Computed values

compound, space group, case, method, frequency of the lowest Γ-point optical mode (negative values denote imaginary frequencies) [cm^-1]
K2NiF4-type Ca2SiO4, I4/mmm, -1% biaxial strain in the (100) plane, PBE0, 202.4
HgZn2CdTe4, Pm, -, PBEsol, 25.16
Ti2CuGe, P4/mmm, +0.5% biaxial strain in the (001) plane, HSE06, 123.7
SnPtS2Se2, P-3m1, -2% biaxial strain in the (0001) plane, rVV10, 27.61